Calculated properties

1. 4H-SiC(0001), with one H on each top Si atom, reaction Si-H* + Si2Cl6 → Si-Si(SiCl3)Cl2* + HCl (ligand exchange on a hydrogen-ended surface; SiCl3 = trichlorosilyl), 0.98 nm² cell: transition-state theory on rev-vdW-DF2//r2SCAN+rVV10 (remark: not checked against measurements; on the hexagonally stacked one of this polytype's two terraces) log10 of the barrier-crossing rate in s⁻¹ per vacant site from the gas phase at 100 °C and 1 Torr -37.3, log10 of the barrier-crossing rate in s⁻¹ per vacant site from the gas phase at 200 °C and 1 Torr -29.2, log10 of the barrier-crossing rate in s⁻¹ per vacant site from the gas phase at 300 °C and 1 Torr -23.9, log10 of the barrier-crossing rate in s⁻¹ per vacant site from the gas phase at 400 °C and 1 Torr -20.2, log10 of the rate constant (s⁻¹) for reaction from the adsorbed state at 100 °C -29.5, log10 of the rate constant (s⁻¹) for reaction from the adsorbed state at 200 °C -20.6